Calculated properties

Ba4Au2S4BrCl (P2/m) by PBEsol (remark: doubtful: the cell and its end members may not have kept one structure) => energy of mixing from Ba2AuS2Br and Ba2AuS2Cl in the R-3m structure 1.432 meV/atom